Computed values

Q: What does r2SCAN ΔSCF on r2SCAN+rVV10 geometries give for an O atom (bonded to O and Si of the surface) of adsorbed atomic O on α-cristobalite SiO2(101) with 4.9 Si-H per nm² (coverage 0.61 per nm²) (remark: not checked against measurements; at best metastable, as a reacted form is lower; a bond of the surface opens)?
A: The O 1s BE shift, initial-state part (reference: O bonded to 2 H in gas-phase H2O) is 1.85 eV.